Calculated properties

PdCu3Zr3Si2 (space group No. 189) was studied in SevenNet-l3i5 (machine-learned potential), where its bulk modulus equals 125 GPa.
Experimentally, SnBaO3 (Pm-3m) has a bulk modulus of 145.87 GPa (ceramic, 298 K, 95% dense, derived from measured E and G). cubic SnBaO3 was studied in MACE-MPA-0 (machine-learned potential), where its bulk modulus equals 133 GPa.
Within MEAM (force field), L12 PtNi3 (space group No. 221) is found to have a bulk modulus of 207 GPa.
Within PBEsol, Al2InP2As (space group No. 156) is found to have a bulk modulus of 75 GPa.
Zn4TeSe3 (space group P-43m) was studied in PBEsol, where its bulk modulus equals 61 GPa.
Ga2Al2PAs2Sb (space group No. 3) was studied in PET-OMat-S (machine-learned potential), where its bulk modulus equals 61 GPa.
Within MACE-MPA-0 (machine-learned potential), Ga2In4P3Sb3 (space group No. 25) is found to have a bulk modulus of 53 GPa.
Within PBEsol, AlIn2Cu3O6 (space group No. 12) is found to have a bulk modulus of 148 GPa.
Within GFN1-xTB (tight binding), SnSiGe2 (space group Cm) is found to have a bulk modulus of 71 GPa.
Sn2Ge3Si7 (space group No. 156) was studied in MACE-MPA-0 (machine-learned potential), where its bulk modulus equals 70 GPa.
GeBi2Se2Te2 (space group No. 160) was studied in LDA, where its bulk modulus equals 44 GPa.
In the lab, Pd (Fm-3m) shows a bulk modulus of 180 GPa (fcc). Within SevenNet-l3i5 (machine-learned potential), Pd (space group Fm-3m) is found to have a bulk modulus of 166 GPa.